Simulation summary

HfSiO4 (Cmmm), on the lattice of HfGeO4 by LDA => mean nearest-neighbour distance 1.892 Å, average of the 6 shortest interatomic distances from the Si site 1.882 Å
rock-salt GaP (Fm-3m) by PBE => DOS within ~0.2 eV of E_F 0.531 states/eV per atom, Fermi-surface average of v_F 8.302 10⁵ m/s
CsAgO (I4/mmm), started as I4/m by PBE => total-energy difference E − E_I4/mmm -0.01 meV atom⁻¹
ordered Mg0.5Zn0.5Se (P4/mmm, #123) by PBEsol => K_0 72 GPa
RuCo5 (Amm2, #38), ε_biax = +3% in the (100) plane by PBEsol (remark: doubtful) => strain energy 27.98 meV atom⁻¹
ordered Mg0.5Cd0.5Sc2O4 (F-43m, #216) by MACE-MPA-0 (machine-learned potential) => atomic volume 13 Å³ per atom
paraelectric SbSI, under uniaxial strain of +2.4% in the [010] direction, other dimensions fixed by HSE06@PBE => computed direct gap E_g,dir 2.411 eV; vs experiment: unstrained SbSI (paraelectric, Pnma): smallest direct gap = 1.88 eV (along c, 298 K, E parallel to c, absorption edge)
AgNCO (R3m, #160) by GLLB-SC => electron band mass 0.70 m₀